Computed values

Formula; Symmetry; System; Functional; Remark; Result
orthorhombic Fe₆B₂Si; Immm; -; PBEsol; -; "electronic density of states near the Fermi level (within about 0.4 eV) 1.014 states/eV per atom; spin polarization around the Fermi energy -12.85 %; largest atomic spin magnetic moment 1.652 μ_B"
tetragonal iron disilicide (FeSi₂); P4/mmm; substitutional Co on the Fe site, 12.5% Co; mTASK; doubtful; "electronic density of states near the Fermi level (within about 0.4 eV) 0.251 states/eV per atom; spin polarization around the Fermi energy 37.71 %; net spin magnetisation per cell 1.867 μ_B; largest atomic spin magnetic moment 0.738 μ_B"
alpha-magnesium sesquicarbide; -; substitutional Zn on the C site (2-fold site), 1 in 24; DD-RSH-CAM; -; "calculated width of the largest electronic gap close to E_F 1.346 eV; calculated HOMO-LUMO gap 0.000 eV; net spin magnetisation per cell 2 μ_B; largest atomic spin magnetic moment 0.295 μ_B"
tetragonal CsRb₂IrO₄; I-4m2; -; N12; -; largest atomic spin magnetic moment 0.903 μ_B
trigonal TlNiGaF₆(11-20); P312; 5.2 Å film; r2SCAN; -; E_vac − E_CBM 3.50 eV
InSb₂S₄F; -; free-standing 2D crystal; r²SCAN+D3(BJ)-ATM; -; IP 6.16 eV
hexagonal Zr₅Sb₄; P6₃/mcm; -; vdW-DF2; -; electronic density of states near the Fermi level (within about 0.4 eV) 0.614 states/eV per atom
monoclinic Sn₄SiGe₃; Pm; neutral Si antisite on the Ge site (next to 1 Si and 3 Sn), 32-atom cell, from the pure elements; AM05; doubtful: it includes the strain energy of another functional's geometry; formation enthalpy 0.15 eV
tetragonal ScAu₄Zn₃; P4/mmm; neutral Au vacancy, 32-atom cell; r2SCAN; -; electronic density of states near the Fermi level (within about 0.4 eV) 0.358 states/eV per atom
Pd12AgSn3; P4/mmm; Cd substituting for Sn (site 1 of 2), 1 in 6; r2SCAN; -; electronic density of states near the Fermi level (within about 0.4 eV) 0.701 states/eV per atom
Ga8TeSe6S; P3m1; neutral Ga vacancy (site 3 of 8), 48-atom cell; r²SCAN+D3(BJ)-ATM; -; "calculated width of the largest electronic gap close to E_F 0.541 eV; calculated HOMO-LUMO gap 0.000 eV"
orthorhombic TaCo₆Al₅(010); Cmmm; 18.3 Å film; PBEsol; -; work function φ 4.98 eV
tetragonal HfZr₃Pd₂(110); P4mm; 7.0 Å film; r2SCAN; -; work function φ 3.77 eV
orthorhombic Ba₂Sr₃Ca; Amm2; -; LDA; -; calculated bandgap energy 0.00 eV
Fe2SSe; P4mm; -; r2SCAN; doubtful; electronic density of states near the Fermi level (within about 0.4 eV) 0.626 states/eV per atom
monoclinic Ta₂Nb₄CN₅(100); C2/m; 5.6 Å film; r2SCAN; -; electronic density of states near the Fermi level (within about 0.2 eV) 0.423 states/eV per atom